Computed values

S3 Se1 Sn4 (space group Pm, #6), 2D sheet, 1 layer
functional: r²SCAN
remark: doubtful
electron affinity (EA): 3.26 eV

Al1 Ga1 In2 Se2 Te2, 2D sheet
functional: WC
electron affinity (EA): 4.54 eV

zinc-blende CdTe (space group F-43m), (110) surface, 11.3 Å film
functional: revPBE+D3
electron affinity (EA): 3.55 eV
observed: CdTe (cubic, F-43m): electron affinity = 4.28 eV

15R-zinc sulfide (space group R3m, #160), (112̄0) slab, 3.8 Å film
functional: PBE
electron affinity (EA): 3.22 eV
observed: ZnS (zincblende, F-43m): electron affinity = 3.9 eV

α-germanium telluride, (112̄0) slab, 6.2 Å film
functional: HSE06@PBE
electron affinity (EA): 4.11 eV
observed: GeTe (R3m): electron affinity = 4.2 eV (2e+20 carriers per cm³, from Al-Al2O3-GeTe junction, tunnelling)

Mg1 Te3 Zn2 (space group P3m1, #156), (112̄0) slab, 4.4 Å film
functional: PBE
electron affinity (EA): 3.08 eV

Ag3 Cl4 Li1 (space group C2/m, #12), (100) slab, 12.8 Å film
functional: PBEsol
electron affinity (EA): 4.47 eV

diamond cubic Si (space group Fd-3m), (111) surface, 6.3 Å film, hydrogen-capped
functional: PBE
electron affinity (EA): 3.47 eV